First-principles data

- MoAl5 in P6_322, Ge_{Al} center (site 2 of 3), 1 in every 30 substituted: PET-OMat-S (machine-learned potential) substitution energy E_sub 0.47 eV
- RuFe2Al3 (110) in P4/mmm, t_film = 6.2 Å: SevenNet-l3i5 (machine-learned potential) surface formation energy 1.95 J/m^2
- V2MoFe in Fm-3m, (110) surface, 4.1 Å film: HISS+SOC (remark: doubtful: it includes the strain energy of another functional's geometry) surface formation energy 3.27 J/m^2
- HfSeTe in C2/m, As_{Se} center, 1 in every 12 substituted: TM D(E) averaged from about 0.4 eV below to about 0.4 eV above E_F 0.180 states/eV per atom
- In3GaPSb3 in R3m: mBEEF D(E) averaged from about 0.4 eV below to about 0.4 eV above E_F 0.049 states/eV per atom
- TiMo2, (110)-oriented film, with a thickness of about 11 Å: SOGGA electron work function 4.55 eV
- Ba3W2O9 in R-3c, Mg_{W} center, 1 in every 4 substituted: r2SCAN+rVV10 substitution energy E_sub 9.09 eV
- MgBiS2Br (100) in C2/m, t_film = 18.9 Å: rMS-RPBEl (remark: doubtful: it includes the strain energy of another functional's geometry) surface formation energy 0.24 J/m^2